First-principles data

Compound, Space group, System, Functional, Remark, Electron effective mass m* [mₑ], experiment
LuHBr2, P63/mmc, -, r²SCAN+D3(BJ), -, 0.81, -
NaScS₂, P3m1, -, vdW-DF2, -, 1.02, -
SrCaAg₂As₂, P-3m1, -, HSEsol, -, 0.04, -
Ba₂SrMgSe₂S₂, Pm, "(3,3) superlattice", HSE06, -, 0.44, -
Sn4SSe3, Pm, -, r²SCAN+rVV10, -, 0.24, -
cesium tin iodide (CsSnI₃), R3m, -, PBEsol, "doubtful: the k-mesh, or the interpolation on it, may be too coarse", 0.25, -
FrKAg2Te2, P-3m1, -, r2SCAN, -, 0.10, -
Cs₂PdBiSb, Amm2, "(1,1) superlattice", SG4, -, 0.25, -
tin diselenide (SnSe₂), I-42d, -, PBEsol+D3(BJ), -, 0.25, "SnSe2 (trigonal, P-3m1): electron mass = 2.9 m_e (density-of-states)"
MgAlGaSe₄, P2, "(2,2) superlattice", HSE06, -, 0.20, -
Cd₄MgHgSe₄Te₂, Pmm2, "(1,1) superlattice", EV93, -, 0.12, -
HfTiGe2O8, P2/c, 2 + 2 superlattice, PBEsol, doubtful, 2.96, -
PtGeO, Pca2₁, -, PBEsol, -, 0.28, -
Sr2BiBr, R-3m, -, r2SCAN, -, 0.21, -
LiHg₂InS₄, I-4, -, AM05, -, 0.16, -
In₃GaTeSeS₂, Pm, "(2,2) superlattice", PBEsol, -, 0.47, -